Computed values

DFT (r2SCAN) predicts that barium cuprate (BaCuO2) (Cmcm) (start: r²SCAN) has an energy gap E_g of the r²SCAN calculation used as input to G₀W₀ of 1.04 eV.

DFT (r2SCAN) gives Mn3NbO8 (P1) (start: r²SCAN) an energy gap E_g of the r²SCAN calculation used as input to G₀W₀ of 0.54 eV.

DFT (r2SCAN) predicts that rhombohedral BiFeO3 (R3c) (start: r²SCAN) has an energy gap E_g of the r²SCAN calculation used as input to G₀W₀ of 1.92 eV.

DFT (r2SCAN) predicts that ilmenite nickel(II) titanate (R-3) (start: r²SCAN) has an energy gap E_g of the r²SCAN calculation used as input to G₀W₀ of 2.41 eV.